First-principles data

| crystal | symmetry | case | functional | remark | Se 3d core-level shift relative to the perfect crystal [eV] |
|---|---|---|---|---|---|
| zinc-blende ZnSe | F-43m | P substitutional on Se (PSe), charge -1, atom: Se with 4 Zn at 2.44 to 2.50 Å, 4.0 Å from the defect | PBEsol ΔSCF on r2SCAN geometries | such values missed their lab check, which had only other elements | -0.38 |